Simulation summary

Co2P2O7 (P21/c), neutral O vacancy (site 1 of 4), 44-atom cell | PBEsol (remark: not the ground state) | M_tot per cell: 24 Bohr magnetons | largest single-site spin moment (m_max): 2.589 Bohr magnetons
BaCaCuO3 (P-1, #2) | SG4 | density of states N(E) averaged over approximately EF ± 0.4 eV: 0.128 states/eV per atom
PtPd9Zn2 (P4/mmm, #123) | HSEsol | density of states N(E) averaged over approximately EF ± 0.4 eV: 0.774 states/eV per atom
Sr2ZnTe2F2 (P-4m2, #115), O_F (site 2 of 2), substitution level 1/8 | r2SCAN | lattice parameter a: 4.213 Å | lattice parameter c: 9.578 Å | mean dopant-site bond length (CN = 4): 2.362 Å | relative change in volume per atom: 1.181 %
YHfPt6 (P4/mmm, #123), Vac_Pt⁰ (next to 8 Pt and 4 Y), 32 atoms/cell | AM05 | density of states N(E) averaged over approximately EF ± 0.4 eV: 0.490 states/eV per atom
W2CrS4Se2 (P3m1, #156), Se_W⁰ (site 2 of 2), 36 atoms/cell | r²SCAN+rVV10 | mean outward relaxation of the nearest neighbours around the defect: 0.075 Å | maximum host-atom displacement: 0.126 Å
InAl3P3As (Pmm2), neutral P-on-In antisite, 32-atom cell | evGW@r²SCAN | calculated largest spacing between adjacent energy levels near the Fermi level: 0.719 eV
FeRh2Al3 (P4/mmm) | v2-sregTM | calculated energy band gap: 0.0 eV
Ag2Cu7 (C2/m, #12), (100) surface plane, 10.4 Å slab | r2SCAN | workfunction: 4.4 eV
Zr4ZnIn (C2/m, #12), (110) surface plane, 14.5 Å slab | LDA | workfunction: 3.5 eV
In3BNP3 (Cm, #8) | PBEsol | bulk modulus B0: 94 GPa
Ru4Co, (0001) film, about 11 Å thick ({111} on the underlying cubic axes), with Cu for the outermost Ru | PBEsol+SOC (remark: doubtful) | magnetization M: 0.2 μ_B/atom
Ru5Rh3Co4 (P3m1, #156) | r2SCAN (remark: doubtful) | formation enthalpy: 0.1 eV atom⁻¹
SiGe (P-6m2, #187), As_Ge (site 1 of 3), substitution level 1/24 | LDA | calculated energy of the lowest unoccupied state relative to the highest occupied state: 0.000 eV
NiGeP3 (Cc), neutral Ni vacancy, 30-atom cell | r2SCAN | mean outward relaxation of the nearest neighbours around the defect: -0.061 Å | maximum host-atom displacement: 0.364 Å
BaMgCu2Si2 (P-3m1, #164), Zn_Cu, 25% Zn substitution | r²SCAN+SOC | density of states N(E) averaged over approximately EF ± 0.4 eV: 0.367 states/eV per atom